DFT results

When F substituting for N (next to 3 V and 3 Zr) in HfZrVN3 [P3m1] (16.7% F) is calculated with PBE, the mean dopant-site bond length (CN = 6) is 2.735 Å. We ran LDA on the (11-20) surface of ScGaN2 [P3m1] (d_slab = 6.7 Å) and found that its theoretical smallest direct gap is 2.019 eV.